Computed values

Si2N2O/Si(001) interface with a nearby nitrogen vacancy, 1.4 Å into the amorphous Si2N2O from interface 1, at a site bonded to 3 Si by TASK (remark: one site in one model; one charge is only metastable; the same calculation in HSE06 missed its lab check) => thermodynamic charge-state transition energy (+1/0) from the top of the silicon valence band 1.51 eV